{"compound": "fluorine interfacial diffusion at the coincidence-lattice interface of W(110) against N-terminated TiN(111)", "system": "domain-matched at 14:13 surface unit cells, 0.8° twist, TiN carrying strains of 0.8% and -2.2%", "method": "DFT (PBEsol)", "remark": "the same calculation in r2SCAN missed its lab check; an idealized interface; metastable, as the host can rebuild around the defect", "F_i migration barrier, [-111] direction [eV]": 1.81, "F_i migration barrier, [1-12] direction [eV]": 1.81}